crystal; space group; case; method; remark; result
Co3AgCu3; I4mm; Mn substituting for Cu (next to 4 Co and 8 Cu), 1 in 15; r2SCAN; -; "lattice constant a 2.607 Å; lattice constant c 25.03 Å; mean distance from the doped site to its 12 nearest neighbours 2.581 Å; change in volume per atom 0.506 %"
intermetallic Mg6Sn5Bi; Immm; -; PBEsol; -; formation energy -0.2 eV per atom
Ga3Al4As7 (gallium aluminum arsenide); Imm2; -; PBEsol; -; "calculated widest gap near the Fermi level 1.228 eV; calculated gap between filled and empty levels 1.228 eV"
Pd5InGe (palladium indium germanide); P4/mmm; Au_{Pd} center (12-fold site), substituted fraction x = 1/20; HSE06; -; substitution energy 0.3 eV
MgCdIn4O8 (magnesium cadmium indium oxide); R3m; neutral Mg_{In} center (6-fold site), 28-atom simulation cell; r2SCAN; -; "mean outward shift of the defect site's first shell of neighbours -0.041 Å; largest shift of a host atom 0.088 Å"
Ir3B2 (iridium boride); Fdd2; neutral Va_{Ir} center (site 2 of 2), 30-atom simulation cell; PBEsol; -; density of states within about 0.4 eV of the Fermi level 0.570 states/eV per atom
intermetallic Ta5Cr; Cmmm; (100)-oriented surface, t_film = 9.2 Å; WC; doubtful: it includes the strain energy of another functional's geometry; surface energy 2.7 J/m²
intermetallic EuHg3; P6_3/mmc; -; HSE06; not the ground state; calculated band gap 0.0 eV